First-principles data

| Formula | System | Method | Remark | Reaction energy ΔE for taking up the ligand [eV] |
|---|---|---|---|---|
| m-ZrO2(-111) fluorinated to 18.0 F per nm² | reaction Zr* + F* + Zn(C2H5)2(g) → Zr(C2H5)* + ZnF(C2H5)(g) at a top Zr atom (originally bonded to 6 F; already out on the surface, 6.4 Å from its lattice site), surface: rebuilt, cell area: 1.33 nm² | rev-vdW-DF2//r²SCAN+rVV10 | not checked against measurements; includes a rearrangement of the surface; the surface has many rebuilt forms, and lower ones may exist; the surface is metastable, as it has a lower form | 1.41 |